Simulation summary

trigonal TaTi₂C₂Si (P3m1) by DFT-PBEsol (remark: doubtful: the average over energy may be far from the value at the Fermi level itself, and can even change the other way) -> D(E) averaged from about 0.4 eV below to about 0.4 eV above EF 0.327 states/eV per atom
trigonal In₄ScSbAs₅N (P3m1) by DFT (LDA) -> D(E) averaged from about 0.4 eV below to about 0.4 eV above EF 0.172 states/eV per atom
monoclinic Mn₅Ga₃Al₂ (C2/m), spin-restricted by DFT (LDA) -> D(E) averaged from about 0.4 eV below to about 0.4 eV above EF 1.772 states/eV per atom
TaNbC (P3m1), +3% uniaxial strain along [0001], other dimensions held by PW91 -> D(E) averaged from about 0.4 eV below to about 0.4 eV above EF 0.377 states/eV per atom
Co2GeSi (P21) by RPBE+SOC -> D(E) averaged from about 0.4 eV below to about 0.4 eV above EF 0.446 states/eV per atom
hexagonal SrLi₉Co₂ (P6/mmm) by DFT-PBEsol (remark: doubtful) -> D(E) averaged from about 0.4 eV below to about 0.4 eV above EF 0.803 states/eV per atom
FeCuPdNi (Pmm2) by DFT-PBEsol -> D(E) averaged from about 0.4 eV below to about 0.4 eV above EF 0.950 states/eV per atom, near-EF spin polarization -64.17 %, largest local magnetic moment (spin contribution) 3.156 μ_B
orthorhombic TaWMo₂S₈ (Pmm2), uniaxially strained by +0.8% along [001] by DFT (LDA) -> D(E) averaged from about 0.4 eV below to about 0.4 eV above EF 0.221 states/eV per atom
orthorhombic CoNi₃Si₈ (Cmmm), uniaxially strained by -3% along [001] by DFT-PBE -> D(E) averaged from about 0.4 eV below to about 0.4 eV above EF 0.225 states/eV per atom, elastic strain energy 7.054 meV atom⁻¹, uniaxial tensile stress (negative in compression) -5.067 GPa
SnSi11 (C222), +0.75% biaxial strain in the (001) plane by DFT-r2SCAN -> D(E) averaged from about 0.4 eV below to about 0.4 eV above EF 0.342 states/eV per atom, average in-plane stress (tensile positive) 1.499 GPa
trigonal W₃VS₇Se (P3m1), +2% equibiaxial strain in (0001) by DFT-PBE -> D(E) averaged from about 0.4 eV below to about 0.4 eV above EF 0.160 states/eV per atom, near-EF spin polarization -31.58 %, largest local magnetic moment (spin contribution) 0.989 μ_B
trigonal CuNiSe₂ (P3m1), +2% equibiaxial strain in (0001) by DFT-r2SCAN -> D(E) averaged from about 0.4 eV below to about 0.4 eV above EF 0.563 states/eV per atom, elastic strain energy 7.164 meV atom⁻¹, average in-plane stress (tensile positive) 3.256 GPa
cubic MnPd (Pm3̄m), at the lattice parameters of MnHg by PW91 -> D(E) averaged from about 0.4 eV below to about 0.4 eV above EF 0.599 states/eV per atom, largest local magnetic moment (spin contribution) 4.099 μ_B; vs experiment: unstrained MnPd (CuAuI type, P4/mmm): ordered moment = 4.4 μB (for Mn, 298 K, neutron diffraction)
tetragonal MgTi₁₁Si₈ (P4/m), +0.8% equibiaxial strain in (001) by DFT-PBE -> D(E) averaged from about 0.4 eV below to about 0.4 eV above EF 0.747 states/eV per atom, elastic strain energy 1.183 meV atom⁻¹, average in-plane stress (tensile positive) 1.929 GPa
orthorhombic Au₄In₇Sb (Amm2), uniaxially strained by +1.5% along [010] by DFT-PBEsol (remark: doubtful) -> D(E) averaged from about 0.4 eV below to about 0.4 eV above EF 0.327 states/eV per atom
tetragonal Ta₃VS₁₀ (P4mm), pressurized to 2 GPa by DFT-PBE -> D(E) averaged from about 0.4 eV below to about 0.4 eV above EF 0.480 states/eV per atom, near-EF spin polarization 13.39 %
orthorhombic ZrTiSi₄ (Pmmn), (010) in-plane biaxial strain of +3%, no out-of-plane cell relaxation by DFT-PBE -> D(E) averaged from about 0.4 eV below to about 0.4 eV above EF 0.302 states/eV per atom, elastic strain energy 23.34 meV atom⁻¹, average in-plane stress (tensile positive) 7.465 GPa
monoclinic Ti₂NbN₃ (C2/m), -3% equibiaxial strain in (001) by DFT-PBEsol -> D(E) averaged from about 0.4 eV below to about 0.4 eV above EF 0.420 states/eV per atom, elastic strain energy 29.68 meV atom⁻¹, average in-plane stress (tensile positive) -16.70 GPa
orthorhombic I (elemental iodine) (Fmmm), pressurized to 2 GPa by r2SCAN+rVV10 -> D(E) averaged from about 0.4 eV below to about 0.4 eV above EF 0.469 states/eV per atom
rhombohedral Mo₃IrO₈ (R3̄), -0.8% equibiaxial strain in (0001) by DFT-PBE -> D(E) averaged from about 0.4 eV below to about 0.4 eV above EF 0.362 states/eV per atom, near-EF spin polarization 42.50 %, largest local magnetic moment (spin contribution) 0.907 μ_B, elastic strain energy 2.159 meV atom⁻¹, average in-plane stress (tensile positive) -4.209 GPa
hexagonal TaFeGe (P6̄2m), in the ferromagnetic phase by DFT-PBE -> D(E) averaged from about 0.4 eV below to about 0.4 eV above EF 0.780 states/eV per atom, largest local magnetic moment (spin contribution) 0.000 μ_B
orthorhombic La₁₁Ni₄In₉ (Cmmm) by revPBE -> D(E) averaged from about 0.4 eV below to about 0.4 eV above EF 0.729 states/eV per atom
ZrPt3Se8 (P2/m) by r2SCAN+rVV10 -> D(E) averaged from about 0.4 eV below to about 0.4 eV above EF 0.204 states/eV per atom
trigonal PbSi₅C₅Sn (P3m1), pressurized to 2 GPa by DFT-r2SCAN (remark: doubtful) -> D(E) averaged from about 0.4 eV below to about 0.4 eV above EF 0.117 states/eV per atom